Task: estimate the DFT (LDA) result for the (11-20) surface of PbSnSeTe (space group R3m) (6.6 Å film).
Answer: calculated bandgap 0.33 eV

Q: What does DFT-PBE give for a B dopant on a Si site (4-fold site) in spinel silicon nitride (1 in 12)?
A: The cell length a is 7.725 Å, the ⟨dNN⟩ (dopant site, 4-fold coordination) is 1.688 Å and the ΔV/V (per-atom volumes) is -2.408 %.

Task: estimate the DFT-PBEsol result for Cs₃AgO (space group P6₃/mmc) (remark: doubtful).
Answer: harmonic average of the effective mass of holes over crystal directions 1.108 m_e

Q: What does DFT-r2SCAN give for a 2D form of Ti₃WTe₆S₂ (remark: doubtful: it includes the strain energy of another functional's geometry)?
A: The alloy formation energy referenced to the corresponding W₂Te₃S and Ti₂Te₃S sheets is 22.97 meV atom⁻¹.

Q: What does r2SCAN+rVV10 give for a sheet of MoReS4 (space group Cm) (1 layer)?
A: The vacuum work function is 4.65 eV.

Task: estimate the DFT-PBEsol result for a neutral Si-on-Mo antisite defect in MoCoSi (space group F-43m) (24-atom cell, from the pure elements) (remark: doubtful: it includes the strain energy of another functional's geometry).
Answer: formation enthalpy -1.44 eV

Task: estimate the DFT (LDA) result for a (010)-oriented slab of TiSi (titanium monosilicide) (about 8 Å thick, with Mo for the outermost Ti).
Answer: total magnetic moment per atom 0.00 μB/atom

Q: What does DFT-PBE give for the (100) surface of ordered Zr₀.₅Ti₀.₅Si (space group Pmn2₁) (3.7 Å film)?
A: The near-Fermi-level density of states (DOS, window half-width ≈ 0.2 eV) is 0.741 states/eV per atom.

Q: What does optB88-vdW give for a 2D form of HfSnSe₂Te₂ (space group Pm) (2 layers)?
A: The near-Fermi-level density of states (DOS, window half-width ≈ 0.2 eV) is 0.253 states/eV per atom.

Task: estimate the MACE-MPA-0 (machine-learned potential) result for MgZn₄CdO₆ (space group P3m1).
Answer: heat of formation -1.68 eV/atom

Task: estimate the PET-OMAD-S (machine-learned potential) result for Ta₃WN₄ (space group P-6m2).
Answer: C44 176.8 GPa and Poisson's ratio (Voigt–Reuss–Hill average) 0.261

Task: estimate the DFT-PBEsol result for a (0001) film of Sb (about 7 Å thick, with Sn for the outermost Sb).
Answer: near-Fermi-level density of states (DOS, window half-width ≈ 0.2 eV) 0.747 states/eV per atom

Q: What does DFT-PBE give for the (001) surface of FeSi-type manganese monosilicide (9.0 Å film)?
A: The near-Fermi-level density of states (DOS, window half-width ≈ 0.2 eV) is 0.553 states/eV per atom, the degree of spin polarisation around EF is -35.12 % and the maximum local spin moment is 2.668 μB.

Q: What does HSE03 give for a 2D form of ordered W₀.₅Mo₀.₅Se₂?
A: The EA is 3.61 eV.

Q: What does DFT-r2SCAN give for an Ag dopant on an In site in Sr₂Pd₂In (space group P-1) (1 in 6)?
A: The substitutional energy is 1.00 eV.

Q: What does DFT-r2SCAN give for a neutral O vacancy defect in rutile hafnia (space group P4₂/mnm) (24-atom cell, O-rich)?
A: The formation enthalpy is 7.51 eV.

Task: estimate the DFT (LDA) result for a Ge dopant on a Ga site (site 2 of 8) in Ga₈Te₂Se₃S₃ (space group P3m1) (1 in 24) (remark: doubtful).
Answer: total spin moment per cell 0.001 μB and maximum local spin moment 0.000 μB

Task: estimate the DFT-PBEsol result for the (100) surface of ordered Hf₀.₅Ti₀.₅O₂ (space group P-42₁m) (7.1 Å film).
Answer: surface energy per unit area 1.12 J/m²

Task: estimate the DFT-r2SCAN result for a W dopant on a Ti site in D019 Ti₃Ga (space group P6₃/mmc) (1 in 18).
Answer: lattice constant c 4.604 Å, ⟨dNN⟩ (dopant site, 12-fold coordination) 2.826 Å and ΔV/V (per-atom volumes) -0.533 %

Task: estimate the vdW-DF result for the (100) surface of HfNiSi2 (space group Pmn21) (3.8 Å film).
Answer: near-Fermi-level density of states (DOS, window half-width ≈ 0.2 eV) 0.399 states/eV per atom

Q: What does DFT-PBEsol give for the (11-20) surface of akimotoite (MgSiO3) (space group R-3) (4.7 Å film)?
A: The calculated lowest direct band-gap energy E_dir is 3.986 eV.
Measurements on bulk MgSiO3 (enstatite, Pbca) find a band gap of 8.8 eV (300 K, normal-incidence specular reflectance).

Task: estimate the DFT-PBE result for Fe₂Co₃NiO₈ (space group R-3m).
Answer: near-Fermi-level density of states (DOS, window half-width ≈ 0.4 eV) 0.615 states/eV per atom, degree of spin polarisation around EF -40.93 % and maximum local spin moment 3.647 μB

Q: What does rev-vdW-DF2 give for a Cl dopant on a S site in ordered GaSe₀.₅S₀.₅ (space group P-6m2) (1 in 8)?
A: The substitutional energy is 0.91 eV.

Q: What does optB88-vdW give for orthorhombic palladium monogermanide (remark: doubtful: it includes the strain energy of another functional's geometry)?
A: The heat of formation is -0.34 eV/atom.

Task: estimate the DFT-r2SCAN result for the (100) surface of vanadium dioxide(R) (4.5 Å film).
Answer: vacuum work function 5.26 eV
In the lab, VO2 (P21/c) shows a work function of 4.81 eV.

Task: estimate the DFT-r2SCAN result for Ga2AlAsSb2 (space group Imm2).
Answer: calculated lowest direct band-gap energy E_dir 0.552 eV

Task: estimate the DFT-r2SCAN result for a Si dopant on a B site in Mg₃BN₃ (magnesium boron nitride) (space group P6₃/mmc) (1 in 8) (remark: doubtful: it includes the strain energy of another functional's geometry).
Answer: substitutional energy 2.82 eV

Q: What does DFT-PBEsol give for ZrTa4C5 (space group C2/m)?
A: The Debye temperature ΘD from the average sound velocity is 613.1 K.

Task: estimate the revPBE result for In3P2As (space group Imm2) (remark: doubtful: it includes the strain energy of another functional's geometry).
Answer: heat of formation -0.23 eV/atom

Task: estimate the DFT-PBEsol result for ordered MnSb₀.₂₅As₀.₇₅ (space group P-6m2).
Answer: total magnetic moment per atom 1.47 μB/atom

Q: What does SevenNet-l3i5 (machine-learned potential) give for a neutral S vacancy defect (site 2 of 2) in NbS₂Cl₂ (space group C2/m) (30-atom cell, from the pure elements) (remark: doubtful: it includes the strain energy of another functional's geometry)?
A: The formation enthalpy is 0.34 eV.

Task: estimate the DFT-PBE result for SnPbZr₆O₈F₁₂ (space group F-43m) (remark: doubtful: it includes the strain energy of another functional's geometry).
Answer: energy of mixing ΔE_mix (reference states: PbZr₃O₄F₆ and SnZr₃O₄F₆, both in space group Fm-3m) -0.093 meV atom⁻¹